We ran HSE06 ΔSCF on r2SCAN+rVV10 geometries on a C atom (in a molecule with no bond to the surface; bonded to 2 H and 2 C) of intact adsorbed (3-aminopropyl)triethoxysilane on hydroxylated alpha-phase Al2O3 (0001) with 15.3 × 10¹⁴ bridging OH groups per cm² (coverage 0.73 per nm²) (remark: its lab check passed, but had no case like this) and found that its C 1s core ionization energy (relative to the vacuum level of the surface with no adsorbate, calibrated using one experimental peak) is 290.05 eV.